A C atom (bonded to H and 2 C, and to W of the surface; one of 2 alike) of intact adsorbed PhSH on clean W(110) (adsorbed at a surface density of 0.88 × 10¹⁴ per cm²) was studied in r²SCAN ΔSCF on r²SCAN+rVV10 geometries (remark: not checked against measurements; at best metastable, as a reacted form is lower), where its core-level C 1s binding-energy shift (relative to C bonded to H and 2 C in gaseous PhSH, C-C 1.39 Å, the higher in binding energy of 2 such, after adding the adsorbate-free surface's work function) equals -1.53 eV, its initial-state part of the C 1s shift (relative to C bonded to H and 2 C in gaseous PhSH, C-C 1.39 Å, the higher in binding energy of 2 such, after adding the adsorbate-free surface's work function) equals 1.23 eV and its final-state (screening) part of the C 1s shift (relative to C bonded to H and 2 C in gaseous PhSH, C-C 1.39 Å, the higher in binding energy of 2 such, after adding the adsorbate-free surface's work function) equals -2.76 eV.
Within transition-state theory on HSE06-D3(BJ)//r²SCAN+rVV10 with a ωB97M-V cluster correction, the etch step (*O)3SiCl + HF(g) → (*O)2SiClF + *OH (HF breaking the Si-O back bond) on α-cristobalite SiO2(101) with 4.9 Cl per nm² (1.63 nm² cell) (remark: r2SCAN+rVV10 missed its lab check on barriers) is found to have a log10 of the rate of crossing the barrier in s⁻¹ (from the gas at 1 Torr, per free site, 25 °C) of -16.1, a log10 of the rate of crossing the barrier in s⁻¹ (from the gas at 1 Torr, per free site, 250 °C) of -8.2, a log10 of the rate of crossing the barrier in s⁻¹ (from the gas at 1 Torr, per free site, 600 °C) of -3.9, a log10 of the rate constant of crossing the barrier in s⁻¹ (from the adsorbed state, 25 °C) of -9.5 and a log10 of the rate constant of crossing the barrier in s⁻¹ (from the adsorbed state, 250 °C) of -0.4.
a Si dangling bond (backed by two O and one Si) near the interface of SiO2 on Si(111) (1.4 Å into the amorphous SiO2 from interface 1, total charge 0, reaction: Si• + HF → Si-F + H) was studied in RPBE (remark: one path at one site in one model; the released atom ends up bonded, not free; not checked against measurements), where its forward barrier equals 0.06 eV.
Within DFT-r2SCAN, a Ga–C defect pair (GaAl–CN) in AlN (ground-state structure at each charge state q) (remark: not checked against measurements) is found to have a relaxation volume (charge -1, Fermi level at the valence band top) of 6.1 Å³, a relaxation volume (charge -1, Fermi level at the conduction band bottom) of -0.6 Å³, a slope of the formation energy with tensile biaxial strain in the (001) plane (charge -1, Fermi level at the valence band top) of -227 meV/% and a slope of the formation energy with tensile strain under uniaxial stress along [100] (charge -1, Fermi level at the valence band top) of -81 meV/%.
Within DFT-r2SCAN, Ag on Cd's site next to P on Te's site in zinc-blende CdTe in F-43m (charge -1, C3v symmetry, local vibrational mode: the highest of 2, 2-fold degenerate) is found to have a share of the mode's kinetic energy (on the defect's P) of 0.87, a share of the mode's kinetic energy (on a Cd 2.52 Å from the defect's P) of 0.04, a share of the mode's kinetic energy (on a Cd 2.53 Å from the defect's P, the higher in share of 2 such) of 0.04 and a share of the mode's kinetic energy (on a Cd 2.53 Å from the defect's P, the lower in share of 2 such) of 0.04.
Within r²SCAN+rVV10//rev-vdW-DF2, the reaction Al(CH3)2(Cp)* → Al(CH3)(Cp)* + CH3* on Al-terminated D023-ZrAl3(110) (remark: the same calculation in rev-vdW-DF2 missed its lab check; the saddle has no imaginary mode on a rigid slab; the top lies below the separated reactants or products) is found to have an activation barrier from the adsorbed reactant of 0.02 eV and an energy of the transition state relative to the gas-phase reactant of -1.57 eV.
the surface reaction HCHO* → HCO* + H* over Ir(111) in the presence of 3.1 adsorbed acac groups per nm² (1.61 nm² cell, acac: acetylacetonate) was studied in RPBE//rev-vdW-DF2 (remark: the layer rearranges into a lower form than its reference; the layer has a lower arrangement that the search missed; the layer rearranges into a higher form than its reference, and a lower one may exist; the search may have missed a lower arrangement of the layer; the saddle is mainly another motion than the bond's breaking), where its reverse activation barrier from the separately adsorbed products equals 0.29 eV.
A neutral Mg atom on In's site in clean (110)-oriented InP surface (cell cross-section 1.47 nm² parallel to the surface) was studied in RPBE//r²SCAN+rVV10 (remark: r2SCAN+rVV10 missed its lab check), where its segregation energy from the sixth atomic layer to the top atomic layer (negative if favourable) equals 0.15 eV, its segregation energy from the sixth atomic layer to the second atomic layer (negative if favourable) equals 0.06 eV, its segregation energy from the sixth atomic layer to the third atomic layer (negative if favourable) equals 0.02 eV and its segregation energy from the sixth atomic layer to the fourth atomic layer (negative if favourable) equals 0.00 eV.
The reaction AlCl3(THF)* + 3 H* (on O) → Al vacancy holding 3 H + AlCl3(THF)(g) at a top Al atom (originally bonded to 3 O) on bare alpha-Al2O3(0001) (simulation cell with a 1.37 nm² cross-section parallel to the surface) was studied in ωB97M-V//r²SCAN+rVV10 (remark: not checked against measurements; a state may be metastable), where its desorption energy of the etch product equals 2.69 eV.
Within optB88-vdW//rev-vdW-DF2, SiHCl3* dissociation into SiCl3* and H* on Si-terminated Mo3Si(110) with 5.9 preadsorbed I atoms per nm² (1.35 nm² of surface per periodic cell) (remark: the same calculation in rev-vdW-DF2 missed its lab check on clean surfaces' barriers; the barrier may be too high, as the path starts above the reactants' lowest state; the layer rearranges into a higher form than its reference, and a lower one may exist) is found to have an activation barrier from the adsorbed reactant of 1.71 eV and an energy of the transition state relative to the gas-phase reactant of 1.29 eV.
Within DFT-r2SCAN, Ta on Hf's site next to interstitial H in HfZrO4 in Pc (net spin 1 μB at charge -1 and 0 μB at charge -2, in a metastable form at charge -2) (remark: this method missed its lab check) is found to have a transition level above valence band (-1/-2) of 4.29 eV and a transition level below conduction band (-1/-2) of 0.17 eV.
Within ωB97M-V/C-PCM//B3LYP-D4, the aqueous reaction SiF3-N(SiH3)2 + HF2⁻ (Si–N scission, SiN_x cluster model) (without additional explicit water molecules, etchant 1 mol L⁻¹, associative route) (remark: this method missed its lab check; with so few waters the separated reactants lie too high, so the etchant seems too reactive) is found to have a Gibbs energy of the reactant complex relative to the separated reactants (25 °C) of 28.7 kJ/mol, a Gibbs energy of the first intermediate relative to the separated reactants (adduct, 25 °C) of -34.1 kJ/mol, a Gibbs energy of the second transition state relative to the separated reactants (Si-F forms and H transfer, 25 °C) of 20.5 kJ/mol, a Gibbs energy of the second intermediate relative to the separated reactants (adduct, 25 °C) of -77.7 kJ/mol, a Gibbs energy of the third transition state relative to the separated reactants (Si-N breaks, 25 °C) of -69.1 kJ/mol and a Gibbs energy of the product complex relative to the separated reactants (25 °C) of -81.5 kJ/mol.
SiF2NH(SiH2NH) ring (cluster model of silicon nitride) + F⁻ in water, cleavage of the Si-N bond of SiF2-NH (3 additional explicit water molecules, 1 M etchant, associative mechanism) was studied in ωB97M-V/SMD//B3LYP-D4 (remark: this method missed its lab check; no saddle was found, so a constrained structure stands in for it), where its Gibbs energy of the third transition state relative to the separated reactants (Si-N breaks, 25 °C) equals 1.1 kJ/mol.
Within DFT-HSE06, an isolated Ni adatom on 2% biaxially compressed free-standing monolayer 2H-MoS2 (remark: such values missed their lab check) is found to have a transition level above valence band (+1/0) of 0.91 eV, a transition level below conduction band (+1/0) of 1.59 eV, a transition level relative to the vacuum level (+1/0) of -5.37 eV, a transition level above valence band (0/-1) of 2.73 eV, a transition level below conduction band (0/-1) of -0.23 eV and a transition level relative to the vacuum level (0/-1) of -3.55 eV.
Within r²SCAN ΔSCF, a H–Nb defect pair (H_i–Nb_W) in 2H-WS2 (2H polytype, at the measured lattice, charge 0, atom: S with 2 W at 2.41 Å and 1 Nb at 2.43 Å, 2.4 Å from the defect) (remark: such values missed their lab check, which had only other elements) is found to have a core-level S 2p binding-energy shift (relative to the perfect crystal) of -0.28 eV, an initial-state part of the S 2p shift (relative to the perfect crystal) of -0.27 eV and a final-state (screening) part of the S 2p shift (relative to the perfect crystal) of -0.01 eV.
a regular Si-O bond near the interface of HfO2/nitrided SiO2 on Si(001) (1.4 Å into the amorphous SiO2 from interface 2, the first interface of SiO2 with HfO2, total charge 0, reaction: Si-O + H2 → Si-H + H-O) was studied in HISS + transition-state theory with a kT/h prefactor (remark: one path at one site in one model; an end point may not be fully relaxed; not checked against measurements), where its log10 of the zero-point-corrected reverse rate per second (at 125 °C) equals 6.5 and its log10 of the zero-point-corrected reverse rate per second (at 400 °C) equals 9.3.
the dissociation of adsorbed SiH3CH3 into adsorbed SiH2CH3 and H on F-covered, Si-terminated tetragonal WSi2(112) (16.9 F nm⁻²) (1.24 nm² of surface per periodic cell) was studied in rev-vdW-DF2 (remark: this method missed its lab check on clean surfaces' barriers; the surface itself rearranges; the layer rearranges into a lower form than its reference; the layer has a lower arrangement that the search missed; counts from the reactant's rearranged layer; the top may be too high, as its layer is in a higher form than the reactant's; may include a further rebuilding of the surface), where its activation barrier from the adsorbed reactant equals 1.84 eV.
Within r²SCAN+rVV10, hydroxylated β-Ga2O3(010) (5.8 terminal + 5.8 bridging OH per nm²) with adsorbed CO2 (associative (non-dissociative) adsorption at 0.73 nm⁻²) is found to have a deformation energy of the surface of 0.02 eV, a deformation energy of the adsorbate of 0.00 eV, an interaction energy of the deformed adsorbate and surface of -0.44 eV, a nonlocal dispersion term of the adsorption energy of -0.20 eV, a zero-point energy change on adsorption of 0.02 eV and a highest harmonic wavenumber of the adsorbate of 2403 cm-1.
C on Si's site near Si on Hf's site in tetragonal Hf2Si in I4/mcm, No. 140 was studied in r²SCAN + defect scattering theory (remark: not checked against measurements), where its residual resistivity in the dilute limit (averaged over directions) equals 45.8 μΩ cm per at.%, its residual resistivity in the dilute limit (along a) equals 57.4 μΩ cm per at.% and its residual resistivity in the dilute limit (along c) equals 22.5 μΩ cm per at.%.
A Se–O defect pair (SeAs–OAs) in GaAs (charge +1, spin 1/2, about Cs symmetry, nucleus: As with 4 Ga at 2.45 to 2.47 Å, 10.24 Å from the atom with the most spin) was studied in r²SCAN on HSE06 geometries (remark: this charge is never the stable one; the isotropic part lacks core polarization; in a test radical the isotropic part was over 25% off the all-electron value), where its isotropic ⁷⁵As hyperfine coupling a equals 8.71 MHz and its axial ⁷⁵As hyperfine coupling b (A∥ = a + 2b) equals 1.89 MHz.
C on Si's site with added H near the interface of SiO2 on the polar faces of 4H-SiC (1.4 Å into the 4H-SiC from interface 2, the C face, (000-1), of 4H-SiC against SiO2) was studied in TASK (remark: one site in one model; a metastable level in HSE06; includes a wider rearrangement of the stack; its depth differs with its charge; the same calculation in HSE06 missed its lab check), where its transition level above valence band of 4H-SiC (+3/+2) equals 0.97 eV.
Si–C bond cleavage in the low-k organosilicate cluster model Si(OH)2F–CH3 by F⁻ with NH4⁺ in aqueous solution (extra explicit H2O: 3, etchant: 1 mol/L, preassociated, mechanism: associative) was studied in DLPNO-CCSD(T)/CBS//B3LYP-D4 plus ωB97M-V/SMD solvation (remark: this method missed its lab check), where its Gibbs energy of the reactant complex relative to the separated reactants (25 °C) equals 14.6 kJ/mol, its Gibbs energy of the first transition state relative to the separated reactants (Si-F forms, 25 °C) equals 37.4 kJ/mol, its Gibbs energy of the intermediate relative to the separated reactants (adduct, 25 °C) equals 20.5 kJ/mol, its Gibbs energy of the second transition state relative to the separated reactants (Si-C breaks and H transfer, 25 °C) equals 173.2 kJ/mol and its Gibbs energy of the product complex relative to the separated reactants (25 °C) equals -88.2 kJ/mol.
SiH3Cl adsorbate on RuSi(110) in the CsCl structure, terminated by both Ru and Si, carrying 14.4 preadsorbed Si per nm² (0.97 nm² of surface per periodic cell) was studied in rev-vdW-DF2 (remark: this method missed its lab check on clean surfaces), where its adsorption energy (negative if bound) equals -0.32 eV.
Within DFT (LDA), N-substituted o-ZrO2 (Pca2₁, polar) with N on 3.12% of anion sites and compensating vacancies on 1.56% of O sites ((111) film, biaxial strain of -2%, Zr32O61N2 cell, homogeneous reversal via Pbcm in which oxygen passes through the cation planes) (remark: the same calculation in r2SCAN+rVV10 missed its lab check; real films switch at far lower fields) is found to have an intrinsic coercive field from the path's steepest slope (forward) of 15.4 MV/cm and an intrinsic coercive field from the path's steepest slope (backward) of 16.1 MV/cm.
Within PBEsol on HSE06 geometries, a vacancy–Mn defect pair (VGa–MnGa) in GaN (charge -2, spin 3/2, about Cs symmetry, nucleus: Ga with 4 N at 1.85 to 1.98 Å, 3.17 Å from the atom with the most spin, mean of 2 alike) (remark: may be spin-contaminated; the isotropic part lacks core polarization) is found to have an isotropic ⁶⁹Ga hyperfine coupling a of 25.3 MHz and an axial ⁶⁹Ga hyperfine coupling b (A∥ = a + 2b) of 1.59 MHz.
A vacancy–Be defect pair (VAs–BeAl) in AlAs (defect charge of 0) was studied in DFT-r2SCAN (remark: such values missed their lab check, which had only other elements; one k-point can split like atoms by about 0.3 eV), where its initial-state Al 2p binding-energy shift from the perfect crystal (mean over 3 atoms 3.1 Å from the defect's centre) equals 0.48 eV and its initial-state Al 2p binding-energy shift from the perfect crystal (mean over 3 atoms 4.8 Å from the defect's centre) equals -0.06 eV.
Within r²SCAN+rVV10, the band of the C-O stretch of CO bonded to Al (mixed with the C-O stretch of CO bonded to Ru; one mode per cell) at the reacting site after the step Ru(dmbd)(CO)3 → Ru(dmbd)(CO)2* + CO* (dmbd = 2,3-dimethylbutadiene) on clean Al(111) (cell covering 1.1 square nanometres) (remark: such values missed their lab check in r2SCAN+rVV10; the product may have lower forms) is found to have a harmonic wavenumber of 1980 cm-1 and a harmonic wavenumber with D in place of H of 1980 cm-1.
Within r²SCAN+rVV10//rev-vdW-DF2, C2H5 adsorbed on Ru(0001) precovered with 4.9 C2H5 per nm² (1.02 nm² cell) (remark: the same calculation in rev-vdW-DF2 missed its lab check on clean surfaces; the layer has a lower arrangement that the search missed) is found to have a formation energy (against CH4(g) and H2(g)) of 1.13 eV and a change in adsorption energy from the clean surface (positive if weaker) of 0.41 eV.
An O atom (bonded to O, and to Hf of the surface) of intact adsorbed O3 on fluorinated (-111) surface of monoclinic HfO2 with 18.3 F atoms per nm² (adsorbed at a surface density of 0.76 × 10¹⁴ per cm²) was studied in r²SCAN ΔSCF on r²SCAN+rVV10 geometries (remark: its lab check passed, but had no case like this; the surface is metastable, as it has a lower form), where its initial-state part of the O 1s shift (relative to the substrate's own line) equals 2.78 eV.
Within r²SCAN (VASP), interstitial Na atom at a coherent twin interface on the (111) plane of cubic GaP in F-43m, No. 216 (rotational twin, charge state +1) is found to have a Bader charge of Na (on the lowest site in the fault) of 0.8 e, a shortest Na-P distance (on the lowest site in the fault) of 2.626 Å, a Bader charge of Na (far from the fault) of 0.8 e and a shortest Na-Ga distance (far from the fault) of 2.561 Å.
a shorted metal-ferroelectric-metal structure of Pca2_1 Hf0.5Zr0.5O2(001) with Ti-terminated TiN(111) as top and bottom electrodes (N = 8 cation planes, ordered alloy, strained rock-salt TiN fitted to the film, atomically sharp single-domain model, polarization referenced to cubic fluorite, W replacing the electrode metal in the plane touching the top interface, polarization directed toward the top interface) was studied in LDA on r²SCAN+rVV10 geometries (remark: not checked against measurements; the reference film became distorted at an interface), where its shift of the top interface's electron barrier from the unmodified interface's equals 1.04 eV.
Within r²SCAN+rVV10, the reaction N-H* + Sn(NMe2)4 → N-Sn(NMe2)3* + HNMe2 (first ligand exchange) on Si(100)-(2×1) with one Si–NH2 and one Si–H on every dimer (same-side NH2 ordering along the row) (calculated in a cell of 1.18 square nanometers) (remark: its k-points omit Γ, so the gap may be too wide) is found to have a lowest unoccupied level of the slab (after the step, with any gaseous product gone, relative to vacuum) of -2.51 eV.